At the r²SCAN+rVV10//PBE0-D3(BJ) level, the gas-phase reaction Mo(CO)6 → Mo(CO)5 + CO (remark: the same calculation in ωB97M-V missed its lab check) shows a reaction enthalpy at 298 K of 172.0 kJ/mol.
According to transition-state theory on rev-vdW-DF2//r²SCAN+rVV10, the reaction CoCp2 → C10H9Co* + H* (by C-H scission; CoCp2 = bis(cyclopentadienyl)cobalt) at a full inhibitor layer of acetylacetone (enol) (bound by Hacac → C5H7O2* + ½ H2; 2.7 per nm²) on Co(0001) (clean surface) (1.47 nm² slab cell, gas phase at 10 Pa) (remark: not checked against measurements; its electronic state is in doubt; the inhibitors move aside, over an unknown barrier; with estimated vibrations) has a log10 of the reverse rate constant in s⁻¹ at 250 °C of -2.5.
According to r²SCAN+rVV10, a surface Ir atom (bonded to H and 9 Ir, and to Si of the adsorbate; 0.2 Å above the adsorbate-free surface's top heavy atom) beside reacted SiH2I2 (split into SiH (on Ir), H (on Ir) and 2 × I (on Ir)) on bare Ir(111) slab (surface coverage 0.98 nm⁻²) (remark: other products may be lower) has a r(Ir-H) of 1.60 angstrom, a shortest Ir–Ir bond length of 2.69 angstrom, a maximum Ir–Ir bond length of 2.85 angstrom and an Ir–Si bond length to the adsorbate of 2.36 angstrom.
According to PBE0-D3(BJ), the gas-phase reaction SnCl2 → SnCl + Cl has an interatomic distance from tin to the chlorine atom of the leaving ligand in the reactant of 2.364 angstrom, a Σ(Wiberg-Mayer bond orders) to the leaving ligand of 0.95, a relaxed force constant of the bond that breaks of 193 N/m, a q_Bader(leaving ligand) in the reactant of -0.61 e and a vertical electronic dissociation energy (unrelaxed fragments) of 400 kJ/mol.